Calculated properties

compound & functional & remark & lowest-barrier direction's hop activation energy [eV] & hopping diffusion barrier along the second easiest direction [eV] & exchange diffusion barrier with a surface atom [eV] \\
\hline
isolated Mo adatom on Cu(110) under 1.5% biaxial compressive strain & RPBE & not checked against measurements; the adatom is metastable, as it's lower once it enters or rearranges the surface; functionals disagree on its spin & 0.143 & 1.209 & 0.114 \\